{"formula": "otherwise H-passivated Si(001)-2×1 surface", "case": "reaction GeCl4(g) → GeCl3* + Cl* (dissociative adsorption) at the two atoms of one dimer (bare Si and bare Si), slab model with a 2.36 nm² lateral cell", "xc": "transition-state theory on HSE06-D3(BJ)//r²SCAN+rVV10", "remark": "r2SCAN+rVV10 missed its lab check on barriers", "decadic logarithm of the rate per available site in 1/s, from the gas phase over the barrier, at 1 Torr and 400 °C": 3.9, "decadic logarithm of the rate per available site in 1/s, from the gas phase over the barrier, at 1 Torr and 600 °C": 3.5, "decadic logarithm of the rate per available site in 1/s, from the gas phase over the barrier, at 1 Torr and 800 °C": 3.2, "decadic logarithm of the rate per available site in 1/s, from the gas phase over the barrier, at 1 Torr and 1000 °C": 3.1, "log10 k_ads→TS (k in s⁻¹) at 400 °C": 10.9, "log10 k_ads→TS (k in s⁻¹) at 600 °C": 11.2}
{"formula": "OH-covered SiO2 (101) surface (α-cristobalite model) with 4.9 (Si-O)3Si-OH groups per nm²", "case": "etch step F2(g) → F (near the surface, with no covalent bond to it) + F (on the site's own Si), with none of the surface's bonds parted, where F isn't free, but shares its unpaired electron with O, 2.1 Å away (the first reaction of F2 near the Si-O back bond of (*O)3SiF), periodic surface cell, 1.63 nm² in area", "xc": "transition-state theory on rev-vdW-DF2//r²SCAN+rVV10", "remark": "r2SCAN+rVV10 missed its lab check on barriers; a lower path may exist; a spin crossing wasn't calculated; another bond may react more easily", "log10 of the rate in s⁻¹ at which a free site reacts over the barrier with the gas at 1 Torr, 25 °C": -12.1, "log10 of the rate in s⁻¹ at which a free site reacts over the barrier with the gas at 1 Torr, 250 °C": -5.6, "log10 of the rate in s⁻¹ at which a free site reacts over the barrier with the gas at 1 Torr, 600 °C": -1.9, "log10 k_ads→TS (s⁻¹) at 25 °C, adsorbed state as reactant": -5.0}